First-principles data

We ran r2SCAN on tetragonal HfTi₂ZrO (P4/mmm, No. 123) (remark: doubtful: the cell and its end members may not have kept one structure) and found that its E_mix (ref. Hf₃ZrO and Ti₃ZrO, both Pm3̄m) is 11.82 meV/atom.